{"formula": "SrMgRhSn2", "sg": "P4/nmm", "xc": "r2SCAN", "electronic density of states N(E_F) with SO coupling [per eV per atom]": 0.43}